First-principles data

PET-OMat-S (machine-learned potential) gives Ti2Fe2RhPtAl2 [No. 115] a stiffness matrix element C44 of 104.6 GPa, a Hill-averaged Poisson ratio of 0.306, a polycrystalline longitudinal sound velocity of 5.923 km s⁻¹, a vt (polycrystal) of 3.129 km s⁻¹ and a Debye temperature from elastic wave velocities of 437.1 K.
MACE-MPA-0 (machine-learned potential) gives FeNi4Zn2Sn [P4/mmm] (remark: not the ground state; doubtful: it relaxed to a cell whose proportions differ from the given one's by over 8%) a stiffness matrix element C44 of 86.35 GPa, a Hill-averaged Poisson ratio of 0.349, a polycrystalline longitudinal sound velocity of 4.921 km s⁻¹, a vt (polycrystal) of 2.369 km s⁻¹ and a Debye temperature from elastic wave velocities of 337.7 K.
PET-OMat-S (machine-learned potential) predicts that ZnIn2PbAs4 [No. 121] has a stiffness matrix element C44 of 33.38 GPa, a Hill-averaged Poisson ratio of 0.280, a polycrystalline longitudinal sound velocity of 3.744 km s⁻¹, a vt (polycrystal) of 2.071 km s⁻¹ and a Debye temperature from elastic wave velocities of 224.3 K.
PET-OMat-S (machine-learned potential) predicts that MnCoGe [P-62m] has a stiffness matrix element C44 of 72.03 GPa, a Hill-averaged Poisson ratio of 0.315, a polycrystalline longitudinal sound velocity of 5.334 km s⁻¹, a vt (polycrystal) of 2.772 km s⁻¹ and a Debye temperature from elastic wave velocities of 392.5 K.